Ti6CrMn5 (Cmmm); DFT (r2SCAN) (remark: doubtful); density of states within about 0.4 eV of the Fermi energy 0.925 states/eV per atom; degree of spin polarisation around EF -66.80 %; maximum spin magnetic moment on a single atom 2.731 μB
Ru2RhCoAl4 (R-3m), neutral Al on the Rh site (Al_Rh), 32 atoms/cell; DFT (PBEsol); density of states within about 0.4 eV of the Fermi energy 0.345 states/eV per atom
MAX-phase Ti2GaN, Cr at the Ga position (Cr_Ga), substitution level 1/8; r2SCAN+rVV10; density of states within about 0.4 eV of the Fermi energy 0.422 states/eV per atom; degree of spin polarisation around EF -3.36 %; total spin magnetic moment of the cell 3.144 μB; maximum spin magnetic moment on a single atom 3.541 μB
TaCo2Al5 (P2/m); DFT (LDA); density of states within about 0.4 eV of the Fermi energy 0.626 states/eV per atom
Sc2Pd9Te (P4/mmm), Se at the Te position (Se_Te), substitution level 1/4; DFT (PBEsol); density of states within about 0.4 eV of the Fermi energy 0.627 states/eV per atom
Ag5ZnIn (P4/mmm), Mg at the In position (Mg_In), substitution level 1/4; BEEF-vdW; density of states within about 0.4 eV of the Fermi energy 0.316 states/eV per atom
Zr5Te4 (I4/m), Cl substituting for Te, 1 in 12; HISS; density of states within about 0.4 eV of the Fermi energy 0.477 states/eV per atom
Ge5Te6 (C2/m), Sb substituting for Ge (site 2 of 3), 1 in 15; DFT (r2SCAN); density of states within about 0.4 eV of the Fermi energy 0.421 states/eV per atom